- Ti4V3MoN4 in Pmm2, -1.5% biaxial strain in the (010) plane: PET-MAD-S 1.6 (machine-learned potential) energy relative to the unstrained cell 7.647 meV/atom, mean in-plane stress, positive in tension -7.296 GPa
- ScFeRh in Imma, #74, +1.5% biaxial strain in the (001) plane: PET-OMat-S (machine-learned potential) energy relative to the unstrained cell 3.465 meV/atom, mean in-plane stress, positive in tension 2.398 GPa
- Zn2SeS in P3m1, #156, -1% uniaxial strain along [11-20]: Stillinger-Weber (force field) energy relative to the unstrained cell 0.566 meV/atom, uniaxial stress, positive in tension -0.855 GPa
- ZnTe in F-43m, -1% biaxial strain in the (001) plane: r2SCAN+D3(BJ) energy relative to the unstrained cell 1.502 meV/atom, mean in-plane stress, positive in tension -0.730 GPa
- CuPt-ordered InGaAs2, +3.6% biaxial strain in the (0001) plane: PET-OMat-S (machine-learned potential) energy relative to the unstrained cell 23.32 meV/atom, mean in-plane stress, positive in tension 3.625 GPa
- CdTe in P6422, +2% uniaxial strain along [0001]: PBEsol energy relative to the unstrained cell 1.583 meV/atom, uniaxial stress, positive in tension 0.913 GPa
- LiC in Immm, #71, +1.2% biaxial strain in the (001) plane: PBE+D3 energy relative to the unstrained cell 1.209 meV/atom, mean in-plane stress, positive in tension 1.486 GPa
- Mo6PtAl in Pm-3, #200, +1% uniaxial strain along [001]: EAM (force field) energy relative to the unstrained cell 1.651 meV/atom, uniaxial stress, positive in tension 3.255 GPa